Simulation summary

hexagonal GaN, Li at the Ga position neighboring an interstitial Li atom, charge +1, spin 1, about Cs symmetry, nucleus: Li with 4 N at 1.96 to 2.15 Å, 1 Li at 2.09 Å and 3 Ga at 2.48 to 2.51 Å, part of the defect, 2.0 Å from the atom with the most spin by DFT-HSE06 -> ⁷Li principal hyperfine coupling constant of smallest magnitude 4.40 MHz, A(⁷Li) principal value (middle in magnitude) 5.43 MHz, A(⁷Li) principal value (largest in magnitude) 11.2 MHz
w-AlN, Hf at the Al position neighboring Zr at the Al position, in its lowest form at each charge by DFT-HSE06 (remark: not checked against measurements) -> P_min (q = -1, EF at VBM), lowest principal value of the elastic dipole tensor Pij (P > 0 for expansion) 7.2 eV, middle eigenvalue of the elastic dipole tensor, charge state -1, EF at the valence band maximum (positive for lattice expansion) 32.9 eV, largest principal value of the elastic dipole tensor in charge state -1 with the Fermi level at the VBM (positive for lattice expansion) 36.8 eV
atomic N adsorbed on bare tetragonal W2N(001), of the β-Mo2N type, coverage 0.68 per nm² by rev-vdW-DF2 (remark: the same calculation in r2SCAN+rVV10 missed its lab check; the surface is metastable, as it has a lower form) -> binding energy to the surface (negative if bound) -6.10 eV, ΔE_ads relative to ½ N2(g) -0.94 eV
Mg at the Ru/TiN coincidence phase boundary, (0001) plane of Ru against the Ti-terminated (111) plane of TiN, one solute atom per 1.01 nm², matched at 16:13 surface cells, rotated by 13.9°, TiN strained by 0.3% and 0.3% by DFT-r2SCAN (remark: this method missed its lab check; an idealized interface, with no sites tried inside the TiN; the conductor would break within itself first) -> Rice-Wang ΔW_sep per solute, solute retained on the cleaved Ru surface (< 0 embrittling) -1.40 eV, Δ(2γ_int), solute on the Ru fracture surface -0.22 J/m²
dissociation of adsorbed Ni(CO)4 into adsorbed Ni(CO)3 and CO on mixed Al/Ni-terminated NiAl(110) precovered with 12.8 aluminum atoms per nm², 0.94 nm² cell by r²SCAN+rVV10//rev-vdW-DF2 (remark: this method puts whole depositions too far uphill; the surface itself rearranges; an adsorbed state may be short-lived) -> reaction energy for separately adsorbed reactants and products -0.34 eV
low-cristobalite SiO2(101) (single-silanol coverage: 4.9 nm⁻²), band of the symmetric Si-C stretch of CH3 bonded to Si (mixed with the symmetric Si-O stretch of O bonded to two Si; one mode per cell) at the reacting site before the step O-SiMe3* + ZrCl4 → O-ZrCl3* + SiMe3Cl (earlier: SiMe3(NMe2) binds at O-H and loses NMe2 as HNMe2), 1.6 nm² cell by DFT-PBEsol (remark: not checked against measurements; less sure, as it couples to atoms that were held; rough, from few k-points) -> IIR per cell (in-plane, x + y) 1.7 km/mol
amorphous Ga-Zn oxide (Ga:Zn = 1:1), O atom (bonded to 2 Ga and 1 Zn; 2.59 Å from the defect) at interstitial H (charge -1; as H on metal; nearest metals Zn at 1.6 Å, Zn at 1.6 Å, Ga at 2.7 Å, Ga at 3.0 Å and Ga at 3.4 Å) by LAK on r²SCAN geometries (remark: such values missed their lab check; a learned potential made the glass; usually not the lowest form at this charge; includes a lasting rearrangement of the glass) -> ¹⁷O quadrupolar coupling constant C_Q 5.61 MHz
monoclinic HfO2 (space group P21/c), Mg on Hf's site next to Ti on Hf's site, net spin 0 μB at charge 0 and 1 μB at charge -1, in a metastable form at charge -1 by DFT-HSE06 (remark: one charge is never the lowest (negative U)) -> trap level Et − Ev (0/-) 3.71 eV, trap depth Ec − Et (0/-) 2.01 eV
bixbyite In2O3, Ru at the In position, S6-symmetric In site, charge +2, 3 unpaired electrons, no free-carrier scattering, 1e20 defects/cm³ by HSE06 (partly with r²SCAN force constants) + T-matrix and Boltzmann transport (remark: the same calculation in r2SCAN missed its lab check on dopants that give free carriers; the defect's scattering is probably a little low; leaves out scattering by the defect's spin or reorientation; the change in the bonds probably reaches beyond the atoms calculated) -> lattice thermal conductivity (LTC) at T = 200 K 19.3 W m⁻¹ K⁻¹, lattice thermal conductivity (LTC) at T = 400 K 8.71 W m⁻¹ K⁻¹, lattice thermal conductivity (LTC) at T = 600 K 5.94 W m⁻¹ K⁻¹
a-SnO2, one Ne atom, at one cell's bottleneck, in a ring of 4 Sn and 4 O atoms, centred 0.65 Å from the nearest atom of the undisturbed glass, closest contact Ne to O 2.18 Å, at the transition state by r²SCAN+rVV10 (remark: a learned potential made the glass; bonds of the glass change) -> highest harmonic frequency of the guest (host atoms fixed) 450 1/cm, ω_harm of the guest (2nd highest mode, fixed host) 230 1/cm
ordered In0.5Al0.5P (space group P-4m2), Ru at the Al position by DFT-r2SCAN (remark: the spin is unsure) -> number of unpaired electrons (q = +1) 0.0, number of unpaired electrons (q = 0) 1, Ru site-projected magnetic moment inside the PAW augmentation sphere, defect charge 0 0.52 μ_B
a-InGaZnO (In:Ga:Zn = 2:1:3), Zn atom (bonded to 4 O; 3.40 Å from the defect) at an O vacancy holding one H (charge -1; as H on metal; the missing O was bonded to 3 In; nearest metals In at 2.1 Å, In at 2.6 Å, In at 2.6 Å, Ga at 2.6 Å and Ga at 3.1 Å) by DFT-r2SCAN (remark: not checked against measurements; a learned potential made the glass; the structure isn't a minimum in HSE06; it may ionize in a larger cell; metals trap two of the electrons, and in HSE06 such forms are almost never as stable as charge +1; without the cell's charged background, about 0.2 eV higher per unit of positive charge; with the core hole its sign may differ) -> Zn 1s binding energy shift without final-state effects, relative to the Zn average in the defect-free film 0.23 eV, initial-state Zn 1s core-level binding energy shift relative to the same atom in the defect-free structure 0.03 eV
α-Ga2O3 (R-3c) with Mo on 1.56% of the Ga sites (6.5×10²⁰ cm⁻³), periodic array of neutral dopants, at the undoped r2SCAN lattice, no spin-orbit coupling by TASK on r²SCAN geometries (remark: not checked against measurements) -> conduction band velocity renormalization v/v_undoped at the nominal Fermi level for one electron per dopant (corrected for Brillouin-zone folding) 0.99, conduction-band spectral weight after unfolding, at the energy one electron per impurity atom would reach 98 %, Mo character of the conduction band at the Fermi level corresponding to one electron per dopant 0.3 %, replaced-atom character of the undoped conduction band at the energy corresponding to a filling of one electron per dopant 0.9 %
amorphous oxide of In and Ga in the atomic ratio 3:1, O atom (bonded to 3 In and 1 Ga; 2.91 Å from the defect) at an O vacancy holding one H (charge +1; as H on metal; the missing O was bonded to 2 In and 2 Ga; nearest metals Ga at 1.9 Å, In at 2.3 Å, Ga at 2.4 Å, In at 2.5 Å and Ga at 3.4 Å) by HSE06 on r²SCAN geometries (remark: such values missed their lab check; a learned potential made the glass; the structure isn't a minimum in HSE06; includes a lasting rearrangement of the glass; the sign means little, as η is near 1) -> ¹⁷O quadrupolar coupling constant C_Q -3.01 MHz
a-InGaZnO (In:Ga:Zn = 1:1:4), O atom (bonded to 1 Ga and 2 Zn at 1.81 to 1.91 Å), defect-free, quenched sample 6 by HSE06 on r²SCAN geometries (remark: such values missed their lab check; a learned potential made the glass) -> ¹⁷O quadrupolar coupling constant C_Q 5.01 MHz
the reaction Rh(Cp)* + H* → Rh* + CpH* on Rh(211) by harmonic transition-state theory on optB88-vdW//rev-vdW-DF2 (remark: the same calculation in rev-vdW-DF2 missed its lab check on barriers; an adsorbate's ring lies on the surface, and has nearly left its metal; only an estimate, as no saddle converged) -> log10 of the forward rate constant in site⁻¹ s⁻¹ at 200 °C and unit coverages 3.4, log10 of the forward rate constant in site⁻¹ s⁻¹ at 300 °C and unit coverages 5.0, log10 of the forward rate constant in site⁻¹ s⁻¹ at 400 °C and unit coverages 6.2
a-Ta2O5, one triplet O2 molecule, at one cell's lowest site, centred 2.25 Å from the nearest atom of the undisturbed glass, closest contact O to O 2.41 Å by rev-vdW-DF2 on r²SCAN+rVV10 geometries (remark: not checked against measurements; a learned potential made the glass; the search can miss sites where the gas takes an electron or reacts) -> solution energy (relative to the free gas, negative if bound) 0.58 eV
MoO2Cl2 adsorbed on Mo(321) already carrying 7.2 Cl adatoms per square nanometre, 1.11 nm² cell by optB88-vdW//rev-vdW-DF2 (remark: the same calculation in rev-vdW-DF2 missed its lab check on clean surfaces; the layer rearranges into a higher form than its reference, and a lower one may exist; an adsorbed state may be short-lived; it may split as it lands) -> change in adsorbate binding energy from the clean surface (positive = weakened, negative = strengthened) 2.94 eV
polar orthorhombic (Pca21) HfO2 with Gd on 6.25% of the cation sites and compensating vacancies on 1.56% of the O sites, (001) film at -3% biaxial strain, one quasi-random Hf30Gd2O63 cell, uniform polarization reversal through the tetragonal structure by DFT (LDA) (remark: not checked against measurements) -> polarization switching barrier 59.9 meV per formula unit, ΔE(reversed − initial), same dopant site occupancy 27.0 meV per formula unit, ferroelectric polarization Ps along c, half of the total reversal 2P_s 58.4 μC/cm2
amorphous In-Ga oxide (In:Ga = 1:2), O atom (bonded to 3 Ga; 2.84 Å from the defect) at an O vacancy holding one H (charge +1; as H on metal; the missing O was bonded to 3 Ga; nearest metals Ga at 1.9 Å, Ga at 1.9 Å, Ga at 2.6 Å, In at 3.2 Å and Ga at 3.3 Å) by DFT-r2SCAN (remark: not checked against measurements; a learned potential made the glass; without the cell's charged background, about 0.2 eV higher per unit of positive charge; with the core hole its sign may differ) -> O 1s binding energy shift without final-state effects, relative to the O average in the defect-free film 0.21 eV, initial-state O 1s core-level binding energy shift relative to the same atom in the defect-free structure -0.05 eV
reactant complex of the gas-phase protolysis Ru(MeCp)2 + HCOOH → Ru(HCOO)(MeCp) + MeCpH, singlet; MeCpH: 1-methylcyclopentadiene by ωB97X-D3(BJ) -> entropy relative to the separated reactants at 298 K and 1 bar -152.9 J/(mol K), sum of Hirshfeld atomic charges Σq over the fragment from reactant 1 0.06 e
a-InGaZnO (In:Ga:Zn = 5:1:6), Zn atom (bonded to 5 O at 1.98 to 2.16 Å), defect-free, quenched sample 7 by HSE06 on r²SCAN geometries (remark: such values missed their lab check; a learned potential made the glass) -> ⁶⁷Zn C_Q 19.7 MHz
clean stepped Si(001)-2×1 with rebonded SB steps, reaction NH3(g) → NH2* + H* (dissociative adsorption) at the two atoms of the upper terrace's last dimer (bare Si and bare Si), 4.73 nm² cell by transition-state theory on HSE06-D3(BJ)//r²SCAN+rVV10 (remark: r2SCAN+rVV10 missed its lab check on barriers; the steps were kept buckled, though a level form with spins is lower in some methods) -> lg(r/s⁻¹) per free surface site, gas → TS, 1 Torr, 800 °C 4.6, lg(r/s⁻¹) per free surface site, gas → TS, 1 Torr, 1000 °C 4.4, base-10 logarithm of the rate constant (s⁻¹) at 400 °C, with the adsorbed state as the initial state 5.2, base-10 logarithm of the rate constant (s⁻¹) at 600 °C, with the adsorbed state as the initial state 6.9, base-10 logarithm of the rate constant (s⁻¹) at 800 °C, with the adsorbed state as the initial state 8.0, base-10 logarithm of the rate constant (s⁻¹) at 1000 °C, with the adsorbed state as the initial state 8.7
cristobalite-like GeSe2 (space group I-42d), interstitial K atom by DFT-HSE06 -> dNN(K–Se) at q = +1 2.90 Å